DFT results

gaseous SnMe3(NHtBu)⁺, doublet, cation of: (tert-butylamido)trimethyltin by ωB97X-D3(BJ) -> net atomic charge of tin in the Hirshfeld scheme 0.63 e, net Hirshfeld charge of each methyl (CH3) ligand -0.03 e, Hirshfeld charge on the tert-butylamido ligand 0.46 e, Hirshfeld atomic spin population of tin 0.02, Hirshfeld spin density on each methyl ligand 0.02, Hirshfeld spin population on the tert-butylamido ligand 0.95
gaseous ZnCl(OEt)⁺, doublet, cation of: chloro(ethoxo)zinc by ωB97X-D3(BJ) -> Zn-Cl internuclear distance 2.043 angstrom, Zn-O internuclear distance 1.900 angstrom, Cl–Zn–O angle 179 deg
Si-terminated PtSi(011) slab (axes b < a < c) carrying adsorbed Pt(CH2) by optB88-vdW//rev-vdW-DF2 (remark: the same calculation in rev-vdW-DF2 missed its lab check) -> E_f [reference phases: Pt(s), CH4(g), H2(g)] 1.17 eV
a-Si3N4 with 4.3 NH2/nm² and 4.3 NH/nm², reaction N-H* + Ge2H6 → N-GeH3* + GeH4, A = 1.16 nm² per cell by r²SCAN+rVV10 (remark: this method missed its lab check on barriers; its edge-sharing tetrahedra may be unusually reactive; one patch of a glass that a learned potential made; the slab has a lower form) -> E_TS − E_IS, with the adsorbed state as initial state (IS) 1.52 eV, transition-state energy relative to the separated reactants 1.02 eV